Computed values

Calculations on the (110) surface of YScIrZn (space group F-43m) (9.5 Å film) with PBEsol yield a density of states within about 0.2 eV of the Fermi energy of 0.806 states/eV per atom.
With GAM, we obtain for the (001) surface plane of AlGa₂ (space group P4/mmm, #123) (18.4-Å-thick slab) a density of states within about 0.2 eV of the Fermi energy of 0.390 states/eV per atom.
Calculations on the (110) surface of Heusler ZrNi2In (space group Fm-3m) (4.4 Å film) with vdW-DF-C09 yield a density of states within about 0.2 eV of the Fermi energy of 1.101 states/eV per atom.
Calculations on the (11-20) surface of Ti4CrAlN2 (space group P-6m2) (7.3 Å film) with PBEsol yield a density of states within about 0.2 eV of the Fermi energy of 0.869 states/eV per atom and a maximum atom-resolved spin moment of 0.000 Bohr magnetons.
Calculations on the (010) surface plane of In₃Se₄ (space group C2/m, #12) (9.9-Å-thick slab) with r²SCAN (remark: doubtful: a missing or small moment may come from starting with too little spin, or none) yield a density of states within about 0.2 eV of the Fermi energy of 0.098 states/eV per atom.
With LDA, we obtain for a thin (0001)-oriented layer of Co₉WTa₂ (t_film ≈ 12 Å, surface ∥ parent {111}_cubic, outermost Co → Ir) a density of states within about 0.2 eV of the Fermi energy of 0.901 states/eV per atom.
Calculations on the (11-20) surface plane of Co₃RhRu₃ (space group R3m, #160) (5.2-Å-thick slab) with vdW-DF2 yield a density of states within about 0.2 eV of the Fermi energy of 1.558 states/eV per atom, a spin polarisation near the Fermi level of -1.64 % and a maximum atom-resolved spin moment of 1.744 Bohr magnetons.
With r2SCAN+D3(BJ), we obtain for dibarium nitride (Ba₂N) (space group R-3m, #166) a density of states within about 0.2 eV of the Fermi energy of 0.527 states/eV per atom and a Fermi velocity averaged over the Fermi surface of 3.129 10⁵ m/s.
With BLYP, we obtain for the (10-10) surface of PdAuIn2 (space group P-3m1) (3.6 Å film) (remark: doubtful) a density of states within about 0.2 eV of the Fermi energy of 0.542 states/eV per atom.
Calculations on the (010) surface plane of Ti₃Hf₂Ge₄ (space group P2₁/c, #14) (13.7-Å-thick slab) with r²SCAN yield a density of states within about 0.2 eV of the Fermi energy of 0.678 states/eV per atom.
With HSE06, we obtain for the (0001) surface of Sc2Ni6Si (space group P-3m1) (15.9 Å film) a density of states within about 0.2 eV of the Fermi energy of 0.253 states/eV per atom.
With GAM, we obtain for the (001) surface plane of Co₂Ir (space group C2/m, #12) (5.8-Å-thick slab) a density of states within about 0.2 eV of the Fermi energy of 1.276 states/eV per atom, a spin polarisation near the Fermi level of -58.44 % and a maximum atom-resolved spin moment of 1.997 Bohr magnetons.
Calculations on the (001) surface plane of Ni₄Nb (space group Imma, #74) (18.3-Å-thick slab) with MGGAC yield a density of states within about 0.2 eV of the Fermi energy of 0.637 states/eV per atom.
Calculations on a thin (010)-oriented layer of Ni₃AsS (film thickness ~13 Å, plane indexed on the ordered lattice, Te replacing the outermost S atoms) with GAM yield a density of states within about 0.2 eV of the Fermi energy of 0.687 states/eV per atom.
With PBEsol, we obtain for the (100) surface plane of Ag₃RbSe₂ (space group C2/m, #12) (15.0-Å-thick slab) a density of states within about 0.2 eV of the Fermi energy of 0.059 states/eV per atom.
Calculations on the (010) surface plane of PdRh₅Mn₆ (space group Cmmm, #65) (19.1-Å-thick slab) with PBEsol yield a density of states within about 0.2 eV of the Fermi energy of 0.856 states/eV per atom, a spin polarisation near the Fermi level of 48.17 % and a maximum atom-resolved spin moment of 3.861 Bohr magnetons.
Calculations on the (101) surface plane of Ti₆CSb₂ (space group Fm-3m, #225) (19.1-Å-thick slab) with r²SCAN yield a density of states within about 0.2 eV of the Fermi energy of 0.957 states/eV per atom.
Calculations on the (110) surface plane of ZnRhScMg (space group F-43m, #216) (11.3-Å-thick slab) with LDA yield a density of states within about 0.2 eV of the Fermi energy of 0.720 states/eV per atom.
Calculations on an ultrathin sheet of TaZr₃Se₇Te (space group Cm, #8) (2 monolayers) with LDA yield a density of states within about 0.2 eV of the Fermi energy of 0.366 states/eV per atom.
With PBEsol, we obtain for the (110) surface plane of AlRu₃Ta₄ (space group P4/mmm, #123) (10.6-Å-thick slab) a density of states within about 0.2 eV of the Fermi energy of 0.599 states/eV per atom.
Calculations on rock-salt gallium telluride with PBEsol yield a density of states within about 0.2 eV of the Fermi energy of 0.397 states/eV per atom and a Fermi velocity averaged over the Fermi surface of 11.52 10⁵ m/s.
Calculations on the (110) surface plane of MoTaN (space group P4/nmm, #129) (6.5-Å-thick slab) with PBEsol yield a density of states within about 0.2 eV of the Fermi energy of 0.548 states/eV per atom.
With LDA, we obtain for a thin (100)-oriented layer of Pt₈Ti (ca. 8 Å thick) a density of states within about 0.2 eV of the Fermi energy of 1.237 states/eV per atom.
With PBEsol, we obtain for the (010) surface plane of Ga₃La₃Ge (space group Imm2, #44) (8.8-Å-thick slab) a density of states within about 0.2 eV of the Fermi energy of 0.864 states/eV per atom.
Calculations on the (110) surface plane of PtIr₅ (space group P4/mmm, #123) (7.7-Å-thick slab) with r2SCAN+SOC (remark: doubtful) yield a density of states within about 0.2 eV of the Fermi energy of 1.336 states/eV per atom.
With PBEsol, we obtain for a thin (10-10)-oriented layer of PbZnCa (approximately 12 Å thick, with Hg on the outermost Zn sites) a density of states within about 0.2 eV of the Fermi energy of 0.520 states/eV per atom.
Calculations on the (100) surface of Ti2Te (space group I4/mmm) (8.7 Å film) with HSE06 yield a density of states within about 0.2 eV of the Fermi energy of 0.461 states/eV per atom.
With LDA, we obtain for the (110) surface of Sc3RhNi2 (space group P4/mmm) (6.6 Å film) a density of states within about 0.2 eV of the Fermi energy of 0.691 states/eV per atom.
With PBEsol, we obtain for the (110) surface plane of GaInZrSc (space group P4mm, #99) (8.7-Å-thick slab) a density of states within about 0.2 eV of the Fermi energy of 0.917 states/eV per atom.
With BLYP, we obtain for the (11-20) surface of Nb2CSb (space group R-3m) (6.5 Å film) a density of states within about 0.2 eV of the Fermi energy of 0.871 states/eV per atom.
With r²SCAN, we obtain for MgLa3Al2 (space group P4/mmm) a density of states within about 0.2 eV of the Fermi energy of 0.673 states/eV per atom.
Calculations on B20 AlPd with HSE06 (remark: doubtful) yield a density of states within about 0.2 eV of the Fermi energy of 0.209 states/eV per atom.